First-principles data

Crystal	Case	Method	Remark	Result
interstitial H near the interface of Si3N4 on GaN(1-100)	1.3 Å into the amorphous Si3N4 from interface 2, bonded to 1 N at charge +1, bonded to 1 Si at charge -1	HSE06	one site in one model; one charge is only metastable; its depth differs with its charge; this method missed its lab check	defect transition level (+1/-1) above EV of GaN 3.78 eV; conduction band minimum of GaN minus the (+1/-1) charge transition level -0.57 eV; +1/-1 CTL referenced to the VBM of amorphous Si3N4 2.78 eV; CTL (+1/-1) depth below the a-Si3N4 CBM 1.66 eV
H interstitial at SiO2/polar GaN interfaces	depth 4.8 Å in GaN from interface 2 (N-polar (000-1) GaN/SiO2), q = +1: bonded to 1 N, q = -1: bonded to 3 Ga	TASK	one site in one model; one charge is only metastable; the same calculation in HSE06 missed its lab check	defect transition level (+1/0) above EV of GaN 3.41 eV